DFT results

Formula & System & Functional & Remark & E$_{t}$ − E$_{v}$ (+2/+1), a-InGaZn$_{4}$O$_{7}$ [eV] \\
\hline
near-interfacial V_O defect containing 2 added H atoms, a-HfO$_{2}$ on a-InGaZn$_{4}$O$_{7}$ & 1.0 Å into the a-HfO$_{2}$ from interface 1 & hybrid DFT (HSE06) & one site in one model; one charge is only metastable; a nearby site is lower; a lower state of another sort isn't counted; this method missed its lab check & 4.74 \\